Calculated properties

- HfF4 adsorbed on α-cristobalite SiO2(101) with 2.4 OSiMe3 and 2.4 OH per nm², coverage 0.61 per nm², intact: RPBE-D3//r²SCAN+rVV10 (remark: not checked against measurements; distant slab atoms move, so it may depend on the cell's size; one of several forms of this termination) E_ads (negative for stable adsorption) -0.74 eV